First-principles data

Task: estimate the PBEsol result for the band of the Si-H stretch of SiH bonded to two Cl and O (one mode per cell) at the reacting site before the step O-SiHCl2* + H2O → O-SiHCl(OH)* + HCl (earlier: SiHCl3 binds at O-H and loses Cl as HCl) on a-SiO2 with 4.1 surface OH sites per nm² (1.5 nm² cell) (remark: not checked against measurements; one small patch, and a learned potential made the glass; rough, from few k-points).
Answer: sum of the two in-plane components of the infrared intensity per cell 35 km/mol

Task: estimate the rev-vdW-DF2 result for the band of the wag of H bonded to two Si (one mode per cell) at the reacting site after the step Si2H5* → SiH* + SiH4(g) (at two bonded surface atoms (Si-Si2H5 and Si-H)) on Si(110) surface with all other sites capped by H (1.3 nm² cell) (remark: not checked against measurements; the product may have lower forms).
Answer: IR intensity per cell with the field normal to the surface 0.1 km/mol